DFT results

r2SCAN+rVV10 gives amorphous bismuth lead niobium tungsten oxide (Bi₀.₆₅Pb₀.₁₃Nb₀.₁₂W₀.₁O₁.₇₀₅) (remark: a learned potential made the glass) a volumetric mass density of 7.752 g cm⁻³, a Young's modulus (Y) of 39.4 GPa, a mean cationic coordination number ⟨CN⟩ of 5.25, an average bond length of 2.230 Å and a formation energy E_f of -1.71 eV/atom.
r2SCAN+rVV10 predicts that amorphous Si80B12Al8 oxide (remark: a learned potential made the glass) has a volumetric mass density of 2.283 g cm⁻³, a Young's modulus (Y) of 66.4 GPa, a mean cationic coordination number ⟨CN⟩ of 3.90, an average bond length of 1.606 Å and a formation energy E_f of -2.94 eV/atom.
r2SCAN+rVV10 predicts that amorphous Ti71Pb20Nb9 oxide (remark: a learned potential made the glass) has a volumetric mass density of 5.169 g cm⁻³, a Young's modulus (Y) of 86.6 GPa, a mean cationic coordination number ⟨CN⟩ of 5.83, an average bond length of 2.102 Å and a formation energy E_f of -2.99 eV/atom.
r2SCAN+rVV10 predicts that amorphous Si₁₉.₆Al₁₇.₄O₅₈.₆N₄.₄ (remark: a learned potential made the glass) has a volumetric mass density of 2.673 g cm⁻³, a Young's modulus (Y) of 108 GPa, a mean cationic coordination number ⟨CN⟩ of 4.16, an average bond length of 1.715 Å and a formation energy E_f of -2.89 eV/atom.
DFT (r2SCAN) predicts that amorphous W45B40Ta10Mo5 (remark: a learned potential made the glass) has a volumetric mass density of 14.85 g cm⁻³, a mean coordination of 11.3, an average bond length of 2.596 Å and a formation energy E_f of -0.0512 eV/atom.
r2SCAN+rVV10 predicts that amorphous aluminum yttrium silicon oxide (Al₀.₅Y₀.₃Si₀.₂O₁.₆) (remark: a learned potential made the glass) has a volumetric mass density of 3.624 g cm⁻³, a Young's modulus (Y) of 105 GPa, a mean cationic coordination number ⟨CN⟩ of 4.92, an average bond length of 1.967 Å and a formation energy E_f of -3.37 eV/atom.
r2SCAN+rVV10 gives amorphous zinc silicon tungsten oxide (Zn₀.₅₆Si₀.₃W₀.₁₄O₁.₅₈) (remark: a learned potential made the glass) a volumetric mass density of 4.776 g cm⁻³, a Young's modulus (Y) of 69.6 GPa, a mean cationic coordination number ⟨CN⟩ of 4.36, an average bond length of 1.866 Å and a formation energy E_f of -2.21 eV/atom.
a learned potential predicts that amorphous tantalum aluminum lanthanum oxide (Ta₀.₄₄Al₀.₃₆La₀.₂O₁.₉₄) has a volumetric mass density of 6.132 g cm⁻³, a number density (ρN) of 73.27 atoms/nm³ and a mean cationic coordination number of 5.686.